Simulation summary

PbVNSb in P3m1 was studied in PBE, where its formation energy equals -0.19 eV per atom. ordered Ga0.5Al0.5N in P3m1, #156 was studied in PET-OMat-S+D3(BJ) (machine-learned potential), where its formation energy equals -1.08 eV per atom. Within optB88-vdW, GaAlAsP in Pm (-4.5% uniaxial strain along [010], other dimensions held) is found to have a hole mass (harmonic mean over directions) of 0.239 m_e. Measurements on unstrained GaAs0.5Sb0.5 (alloy, F-43m) find a band gap of 0.81 eV. CuPt-type GaAs0.5Sb0.5 (uniaxial ε_[0001] = +3%, ε_⊥ = 0) was studied in r²SCAN, where its calculated band gap equals 0.00 eV. Within PBE, Ca2NdIn in Fm-3m, #225 is found to have a density of states within about 0.2 eV of the Fermi level of 2.392 states/eV per atom, a mean Fermi velocity of 1.221 10⁵ m/s, a spin polarisation near the Fermi level of 82.74 % and a largest spin moment on one atom of 3.456 μB. Within SevenNet-0 (machine-learned potential), Ag2VNbO6 in Fm-3m, #225 is found to have a volume of 12.1 Å³ per atom. IrRhCo2 in P2/m, #10 was studied in MACE-MPA-0 (machine-learned potential) (remark: without LO-TO splitting), where its highest zone-center phonon frequency equals 228 cm⁻¹. Heusler MnCo2Ga in Fm-3m, #225 was studied in PET-OMat-S (machine-learned potential), where its bulk modulus equals 199 GPa. In the lab, TiO2 (phase not stated) shows a formation enthalpy of -944.7 kJ/mol (298 K). Within PBE, baddeleyite-type TiO2 in P21/c, #14 is found to have a formation energy of -3.00 eV per atom. CdZn2Te3 in Cm, #8 (Cm atomic arrangement with 39% mixed pairs) was studied in PBE+D3(BJ) (remark: doubtful: it includes the strain energy of another functional's geometry), where its energy relative to the Cm order with 44% unlike pairs equals -2.254 meV/atom. Within PBEsol, TaFe2 in Fd-3m is found to have a net magnetic moment of 0.77 μB per atom. Experimentally, MnAu2Al (Fm-3m) has a saturation moment per atom of 1.05 μB (L21, spontaneous magnetisation at 4.2 or 5 K). Within revPBE, Heusler MnAu2Al is found to have a net magnetic moment of 0.98 μB per atom. Measurements on unstrained TaAl3 (I4/mmm) find a band gap of 0 eV (metallic, no gap). Within PBE, TaAl3 in I4/mmm, #139 (in the unit cell of NiAl3) is found to have a calculated band gap of 0.00 eV. Within r²SCAN, Ga2InN3 in R3, #146 (-0.8% [0001] uniaxial strain) is found to have a mean transverse strain of 0.190 %. Within PET-OMat-S (machine-learned potential), ordered Ga0.5Al0.5P0.5Sb0.5 in P3m1, #156 is found to have a bulk modulus of 58 GPa. Within r²SCAN, ordered Mg0.5Zn0.5Te in P3m1, #156 (remark: doubtful: it includes the strain energy of another functional's geometry) is found to have a formation energy of -0.78 eV per atom.